Simulation summary

According to RPBE ΔSCF on r2SCAN+rVV10 geometries, a C atom (bonded to 3 H and C; one of 6 alike) of intact adsorbed 2,2,6,6-tetramethyl-3,5-heptanedione (enol) on bare Mo(110) slab (adsorbate coverage of 0.65 per nm²) (remark: not checked against measurements) has a core-level C 1s binding-energy shift (relative to C bonded to 3 H and C in gaseous Hthd, a mean over 6 such atoms, after adding the adsorbate-free surface's work function) of -0.96 eV.
At the binary-encounter-Bethe (BEB) theory on G0W0 levels//ωB97X-D3(BJ) level, gaseous Rh(acac)(cod) (name: (acetylacetonato)(1,5-cyclooctadiene)rhodium) (remark: not checked against measurements) shows a total electron-impact ionization cross section at 50 eV of 43.9 Å², a total electron-impact ionization cross section at 70 eV of 46.2 Å², a total electron-impact ionization cross section at 100 eV of 45.0 Å², a total electron-impact ionization cross section at 200 eV of 35.9 Å², a total electron-impact ionization cross section at 500 eV of 21.2 Å² and a total electron-impact ionization cross section at 1000 eV of 12.9 Å².